Calculated properties

Formula & Space group & Case & Functional & Remark & Result \\
\hline
Au2Ni3Sn2 & C2/m & - & PBE & - & average DOS within approximately ±0.2 eV of the Fermi level 0.675 states/eV per atom \\
ordered Sn$_{0.5}$Ge$_{0.25}$Si$_{0.25}$ & R3m & antimony at the tin position (next to 1 Si and 3 Sn), 1 in 14 & r2SCAN & - & substitution energy 0.15 eV \\
α-ThSi2-type LaSi2 & I41/amd & - & PBEsol & - & average volume per atom 21.0 Å³ per atom \\
AsGa$_2$N(11$\bar{2}$0) surface & R3m & 3.6 Å film & PET-MAD-S 1.6 (machine-learned potential) & - & γ$_{surf}$ 0.22 J m-2 \\
C$_3$Ta$_2$Zr & P$\bar{3}$m1 & - & optB88-vdW & - & average DOS within approximately ±0.2 eV of the Fermi level 0.292 states/eV per atom \\
Ga3Al3As3Bi2Sb & Cm & (010) surface, 6.4 Å film & LAK & doubtful: it includes the strain energy of another functional's geometry & γ$_{surf}$ 0.53 J m-2 \\
C$_6$Si$_5$Sn & P3m1 & neutral carbon-on-silicon antisite defect (site 3 of 5), 48-atom cell & PBE & - & average outward displacement of the defect's nearest neighbors -0.187 Å; maximum host-atom displacement 0.223 Å \\
Cu$_3$Pt(1 1 1) surface & Pm$\bar{3}$m & 6.5 Å film & PBE & - & vacuum work function 5.10 eV \\